Computed values

AlMgZnSbO6 (R3); GGA-PBEsol; compression modulus 194 GPa
Sn4GeSSe9 (P1), neutral Se interstitial, 30-atom cell; HSE06+D3(BJ); calculated energy gap between occupied and unoccupied states 0.000 eV
Y3PtIn3Sn2 (P-62m, no. 189), (10-10)-oriented surface, 13.0 Å thick film; HSE; calculated E_gap 0.00 eV
YSO (Cmce, no. 64), neutral missing yttrium atom, relative to the pure elements, supercell of 36 atoms; r2SCAN+D3(BJ)-ATM; energy of formation 10.62 eV
Hf2CrSi2 (P4/mbm, no. 127); r²SCAN; mean density of states in a window of roughly ±0.4 eV centred on EF 0.451 states/eV per atom
P2S3 (P21/c, no. 14); mTASK; calculated E_gap 3.49 eV
BaCuSe2, film, in (001) orientation,, ≈9-Å-thick layer with the outermost Se substituted by Te, indices in the ordered crystal's lattice basis; HISS; work function Φ 6.02 eV
Fr2RbGaF6 (Fm-3m, no. 225), aluminum at the gallium position, 1 out of 4; SCAN+rVV10 (remark: doubtful: it includes the strain energy of another functional's geometry); substitution energy E_sub -3.96 eV